amorphous InGaZnO4 of low density (5.24 g/cm³), Zn atom (bonded to 4 O at 1.85 to 2.10 Å), defect-free, quenched sample 4 / LAK on r2SCAN geometries (remark: such values missed their lab check; a learned potential made the glass) / zinc-67 quadrupolar coupling C_Q: 29.1 MHz